First-principles data

DFT (r2SCAN) gives the Ga4Pd3IrLa2(112) surface (P-4m2, no. 115) (top layer PdGa, then La2IrPdGa2) a surface formation energy of 1.14 J/m2.